DFT results

1. Si dangling bond (backed by two Si and one Ge) with added F near the interface of SiO2 on Si0.5Ge0.5(001) strained to Si, depth in Si0.5Ge0.5 = 0.8 Å, relative to interface 2: DFT-HSE06 (remark: one site in one model; the site was built around H, so may be tight; a lower structure may be missing; not checked against measurements) F binding energy, EF at the valence band top of Si0.5Ge0.5, reference interstitial F 8.4 Å into Si0.5Ge0.5, positive when bound 2.65 eV, binding energy (positive if bound) relative to interstitial F 8.4 Å into the Si0.5Ge0.5, Fermi level at mid-gap of Si0.5Ge0.5 3.00 eV, binding energy of F (positive for bound) referenced to the F interstitial 8.4 Å deep in Si0.5Ge0.5, EF at the conduction-band minimum of Si0.5Ge0.5 2.31 eV